Calculated properties

Task: estimate the rev-vdW-DF2 result for YLiSeTe (R3m).
Answer: cell volume per atom 25 Å³ per atom

Q: What does SG4 give for SrMgO2 (I41/amd)?
A: The cell volume per atom is 13 Å³ per atom.